{"compound": "orthorhombic diantimony triselenide", "system": "phosphorus interstitial defect (P_i)", "method": "r²SCAN+rVV10", "remark": "this charge state isn't settled", "distance from the P atom to its nearest neighbour, Se (charge -3) [Å]": 2.32}